DFT results

Compound; Case; Functional; Remark; Result
free-standing HfO2 slab (parent phase: monoclinic P21/c, orientation: (-111), cation layers: 6); with 2 H2O taken up on each face, doped with 2 Gd for Hf and 1 O vacancy per 44 Å² cell, dopants in the second cation layer; r2SCAN on r2SCAN+rVV10 geometries; not checked against measurements; dopant solution energy (bixbyite Gd2O3 consumed, monoclinic HfO2 formed) 0.555 eV per Gd
freestanding rutile-type TiO2 (P42/mnm) nanosheet with (110) faces and a thickness of 6 cation layers; 2×1 cell, bare, doped with 2 Gd for Ti and 1 O vacancy per 38 Å² cell, dopants in the second cation layer; r2SCAN on r2SCAN+rVV10 geometries; not checked against measurements; "solution energy (taking up bixbyite Gd2O3 and giving off rutile TiO2) 0.482 eV per Gd; ΔE_vac(doped) − ΔE_vac(undoped) with ΔE_vac taken as dopant-side face minus far face 0.28 eV"
a free-standing (-111) film of 6 cation layers cut from monoclinic (P21/c) Hf0.5Zr0.5O2; Hf and Zr in alternate planes, with 2 H2O taken up on each face, doped with 2 Gd for Hf and 1 O vacancy per 44 Å² cell, dopants in the outermost cation layer at the face with the higher vacuum level before doping; one-shot HSE06 on r2SCAN+rVV10 orbitals and geometries; not checked against measurements; dopant solution energy (bixbyite Gd2O3 consumed, monoclinic HfO2 formed) -0.194 eV per Gd